Calculated properties

r2SCAN meta-GGA gives In substituting for Mg (site 3 of 3) in Mg2ZnO3 (space group P-3m1) (1 in 16) a cell length a of 3.019 Å, a c lattice constant of 14.76 Å, a ⟨d⟩ from the doped site to its 6 NNs of 2.188 Å and a relative change in mean atomic volume of 2.913 %.

rVV10 gives a Ge substitutional on Si (GeSi) in MgSiTe3 (space group R3m, #160) (1 out of 7) a cell length a of 4.000 Å, a c lattice constant of 31.00 Å, a ⟨d⟩ from the doped site to its 6 NNs of 2.954 Å and a relative change in mean atomic volume of 0.529 %.

PBE+D3(BJ) gives ordered InSe0.75S0.25 (space group P3m1, #156) a cell length a of 3.992 Å and a c lattice constant of 16.73 Å.

PBE+D3(BJ) predicts that Bi2Te3 (space group R-3m, #166) has a cell length a of 4.387 Å and a c lattice constant of 30.28 Å. In experiments on Bi2Te3 (R-3m), a = 4.35, c = 30.3 Å (Sb2Te3 type).

DFT (PBEsol) predicts that MnB2 (space group P6/mmm, #191) has a cell length a of 2.989 Å and a c lattice constant of 2.893 Å. Measurements on it find a = 3.009, c = 3.037 Å (hexagonal).

DFT (PBEsol) gives an Al substitutional on Mg (AlMg) in zincblende MgSe (space group F-43m, #216) (12.5% Al doping) a cell length a of 5.939 Å, a ⟨d⟩ from the doped site to its 4 NNs of 2.499 Å and a relative change in mean atomic volume of 0.139 %.

r2SCAN meta-GGA gives RuPdGeSi (space group P2_1, #4) a cell length a of 4.793 Å, a length of lattice vector b of 4.765 Å, a c lattice constant of 4.894 Å, a ρ_calc of 9.160 g cm⁻³, a mean distance to the closest neighbouring atom of 2.464 Å and a β angle of the conventional unit cell of 91.19 °.

DFT (PBEsol) gives a sheet of W4SeS7 a cell length a of 6.320 Å and a thickness between the outermost atoms of 3.296 Å.

DFT (PBEsol) predicts that MnVC2 (space group P-6m2, #187) has a cell length a of 2.683 Å and a c lattice constant of 5.280 Å.

DFT (PBE) predicts that rocksalt CaSe (space group Fm-3m, #225) has a cell length a of 5.957 Å, a ρ_calc of 3.740 g cm⁻³, a mean distance to the closest neighbouring atom of 2.979 Å and a shortest interatomic distance d_min of 2.979 Å. In the lab, CaSe (Fm-3m) shows a = 5.91 Å (host lattice for dilute Eu2+ doping) and a density of 3.82 g/cm³.

DFT (PBE) predicts that a Si substitutional on Ga (SiGa) in Al3GaSb2As2 (space group Fmm2, #42) (1 out of 4) has a cell length a of 8.425 Å, a length of lattice vector b of 8.552 Å, a c lattice constant of 11.90 Å, a ⟨d⟩ from the doped site to its 4 NNs of 2.555 Å and a relative change in mean atomic volume of -0.012 %.

DFT (PBE) gives CdMnS2 (space group R3m) (remark: not the ground state) a cell length a of 4.092 Å, a c lattice constant of 19.91 Å, a ρ_calc of 3.994 g cm⁻³, a mean distance to the closest neighbouring atom of 2.455 Å and a shortest interatomic distance d_min of 2.402 Å.

r2SCAN meta-GGA predicts that Ti6CN5 (space group P-1, #2) has a cell length a of 3.003 Å, a length of lattice vector b of 5.203 Å and a c lattice constant of 7.946 Å.

DFT (PBEsol) gives a Mn substitutional on Fe (MnFe) in FeCo2B (space group Pnma, #62) (25% Mn doping) a cell length a of 5.221 Å, a length of lattice vector b of 6.481 Å, a c lattice constant of 4.356 Å, a ⟨d⟩ from the doped site to its 2 NNs of 2.120 Å and a relative change in mean atomic volume of 0.572 %.

DFT (PBE) predicts that a Ba substitutional on K (BaK) in ordered Rb0.5K0.5H (space group R-3m, #166) (1 out of 7) has a cell length a of 4.151 Å, a c lattice constant of 20.41 Å, a ⟨d⟩ from the doped site to its 6 NNs of 2.764 Å and a relative change in mean atomic volume of 1.234 %.

DFT (PBEsol) gives S substituting for Br in LiCrPBr (space group P3m1) (1 in 9) a cell length a of 3.522 Å, a c lattice constant of 6.349 Å, a ⟨d⟩ from the doped site to its 6 NNs of 2.551 Å and a relative change in mean atomic volume of -1.794 %.